formula  case  method  remark  result
amorphous indium gallium zinc oxide with an atomic ratio of In:Ga:Zn = 2:1:1  Ga atom (bonded to 4 O; 3.12 Å from the defect) at interstitial H (charge -1; as H on metal; nearest metals In at 1.8 Å, In at 2.1 Å, In at 2.8 Å, Ga at 3.1 Å and In at 3.2 Å)  r²SCAN  not checked against measurements; a learned potential made the glass; usually not the lowest form at this charge; without the cell's charged background, about 0.2 eV higher per unit of positive charge; with the core hole its sign may differ  initial-state Ga 1s binding-energy shift (relative to its element's mean in the defect-free film) -0.04 eV; initial-state Ga 1s binding-energy shift (relative to the same atom without the defect) -0.03 eV
single C atom inserted into amorphous Ti₃₅Si₂₂N₄₃  results from individual cells averaged  r²SCAN  not checked against measurements; a most stable site has a host atom moved to another place, and a lower one may have been missed; a site's energy may be too low, if the glass itself settled; a cell of the glass isn't fully settled; the settled glass's own saddles weren't calculated, which makes the barrier unsure; a learned potential made the glass  zero-point correction to the activation energy of diffusion -0.03 eV
amorphous In-Ga-Zn oxide (In:Ga:Zn = 2:1:3)  mean spectrum of 8 random O atoms, defect-free, quenched sample 7, 1 eV broadening, energy scale calibrated to ZnO's measured peak  r²SCAN with a full core hole  not checked against measurements; a learned potential made the glass  peak cross-section of the O K-edge absorption (the only peak) 0.95 Mb
Zn₂SnO₄ (P₄₁₂₂) with Ce at 3.12% of the Zn positions and a dopant density of 7.7×10^20 cm^-3  neutral dopant in a periodic supercell, site coordinated by 4 O, undoped r2SCAN lattice parameters, without SOC  r²SCAN  not checked against measurements; the relaxation didn't fully converge  share of the conduction band edge on Ce 0.6 %; spin splitting of the conduction band edge (minority minus majority) 0.004 eV